Simulation summary

Within HSE06, Ga6AlSb7 (I-4m2) is found to have a computed lowest direct band-gap energy E_dir of 0.871 eV.
AlInAsSb (Pmm2, no. 25) (at 0.5 gigapascals) was studied in r2SCAN, where its unit-cell parameter a equals 4.293 Å, its unit-cell parameter b equals 4.340 Å, its cell length c equals 6.117 Å, its volumetric mass density equals 4.932 g/cm^3, its mean nearest-neighbour distance equals 2.582 Å and its minimum first-shell distance around Al equals 2.511 Å.
Within SCAN+rVV10, Sc6O (P-31m) (at 1.5 GPa) is found to have a computed band-gap energy of 0.00 eV.
AlCo2FeC (P4/mmm, no. 123) was studied in r2SCAN, where its net magnetization equals 0.79 μ_B/atom.